Simulation summary

Na2NiRh3F12 in R-3m
functional: r2SCAN+U
site moments (Ni): 1.75 μB
site moments (Rh): -0.24 μB

BaOsF6 in R-3
functional: r2SCAN
site moments (Os): 1.03 μB
site moments (F): 0.06 μB

EuGa2 in Imma
functional: r2SCAN
site moments (Eu): 6.83 μB

Ta3MnAl2C in Fd-3m
functional: r2SCAN
site moments (Ta): -0.07 μB
site moments (Mn): 2.77 μB
site moments (C): -0.04 μB

Rb2Pa2USe6 in C2/m
functional: r2SCAN+rVV10
site moments (Pa): 1.23 μB
site moments (U): 2.63 μB

BaPa2F11 in Ibam
functional: r2SCAN
site moments (Pa): 0.40 μB

MnAu5Zn6 in Immm
functional: r2SCAN
site moments (Mn): 4.08 μB

YFeGe3 in I4mm
functional: r2SCAN
site moments (Y): -0.05 μB
site moments (Fe): 0.80 μB

Co2Ni8Pd in C2/m
functional: r2SCAN
site moments (Co): 2.03 μB
site moments (Pd): 0.23 μB

NaLiRhO3 in C2/m
functional: r2SCAN
site moments (Rh): 0.51 μB

Pt2NiGa in P4/mmm
functional: r2SCAN
site moments (Pt): 0.14 μB
site moments (Ni): 0.72 μB

K2Sc2PaSe6 in C2/m
functional: r2SCAN+rVV10
site moments (Pa): 0.95 μB

SrMg3Cu in Pm-3m
functional: r2SCAN
site moments (Sr): 0.14 μB
site moments (Cu): 0.03 μB

Sc2ZnAl3 in P63/mmc
functional: r2SCAN
site moments (Sc): 0.18 μB

Ba2InSi in Amm2
functional: r2SCAN
site moments (In): 0.06 μB

Ti4VH10 in I4/m
functional: r2SCAN
site moments (Ti): 0.14 μB
site moments (V): 1.28 μB

SrPuO2(SeO3)2 in P-1
functional: r2SCAN+U
site moments (Pu): 1.65 μB

FePt4 in I4/m
functional: r2SCAN
site moments (Fe): 3.46 μB
site moments (Pt): 0.38 μB

Rh12ZnB6 in Im-3
functional: r2SCAN
site moments (Rh): 0.14 μB

Nb2CrMn in P4/mmm
functional: r2SCAN
site moments (Nb): -0.27 μB
site moments (Cr): 0.86 μB
site moments (Mn): 0.46 μB

Li4CoPtO6 in C2
functional: r2SCAN+U
site moments (Co): 1.11 μB

Ce2NpO6 in P-3m1
functional: r2SCAN
site moments (Ce): 0.07 μB
site moments (Np): 2.60 μB

La2AlGe2 in C2/c
functional: r2SCAN
site moments (La): 0.12 μB

K3Ag2Zr4F23 in P21/c
functional: r2SCAN
site moments (Ag): 0.59 μB

Rb3Sc3CrSe8 in R-3m
functional: r2SCAN+rVV10
site moments (Cr): 2.91 μB

Zn3Co2Fe12O24 in Imm2
functional: r2SCAN+U
site moments (Co): -2.75 μB

LiSc3Br8 in R-3m
functional: r2SCAN+rVV10
site moments (Sc): 0.44 μB

CsTlPaCl6 in P-31c
functional: r2SCAN+rVV10
site moments (Pa): 0.92 μB

Li2MnV2S6 in C2/m
functional: r2SCAN
site moments (Mn): 3.38 μB
site moments (V): 1.67 μB

Ba2CaAsO6 in Fm-3m
functional: r2SCAN
site moments (O): 0.16 μB

NaBa3RuIrO9 in P63mc
functional: r2SCAN
site moments (Ru): 1.31 μB
site moments (Ir): -1.01 μB

CsLi2Cu2Br6 in P-1
functional: r2SCAN+rVV10
site moments (Cu): 0.31 μB